* V3SiGe5 (space group C2, monoclinic): DFT-PBEsol enthalpy of formation -0.3 eV per atom
* Zr3CN2 (space group P-6m2, hexagonal): DFT-r2SCAN enthalpy of formation -1.6 eV per atom
* SrPdMnGe2 (space group I-4m2): PET-OMat-S (machine-learned potential) enthalpy of formation -0.5 eV per atom
* LiAlSe2 (lithium aluminum selenide) (space group I-42d, tetragonal): DFT (LDA) enthalpy of formation -1.1 eV per atom
* ZnAuLaCa (space group F-43m, cubic): PET-OMAD-S (machine-learned potential) enthalpy of formation -0.6 eV per atom
* TaNbO5 (space group P4/nmm): DFT-HSE06 enthalpy of formation -2.9 eV per atom
* TaNb2 (space group I4/mmm): DFT-PBEsol enthalpy of formation 0.0 eV per atom
* Sc5Al3 (space group P4/mmm): DFT-PBEsol enthalpy of formation -0.4 eV per atom
* Ba2Si3 (space group Cmcm, orthorhombic): DFT-r2SCAN enthalpy of formation -0.5 eV per atom
* Ga2TiHf3Si4 (space group Cm, monoclinic): DFT-r2SCAN enthalpy of formation -0.6 eV per atom
* YFrPo2 (space group P63/mmc, hexagonal): MS0 (remark: doubtful: it includes the strain energy of another functional's geometry) enthalpy of formation -1.2 eV per atom
* Ga2Te2S3 (space group C2/m): rev-vdW-DF2 enthalpy of formation -0.4 eV per atom
* Sc4CNO2 (space group I4/mmm, tetragonal): DFT-PBEsol enthalpy of formation -2.3 eV per atom
* FeMn2GeN (space group I4/mcm, tetragonal): PET-OMat-S (machine-learned potential) enthalpy of formation -0.3 eV per atom
* GaPd2La (space group P63/mmc, hexagonal): PET-MAD-S 1.6 (machine-learned potential) enthalpy of formation -0.9 eV per atom
* BiCoZr3 (space group P21/m, monoclinic): DFT-r2SCAN enthalpy of formation -0.4 eV per atom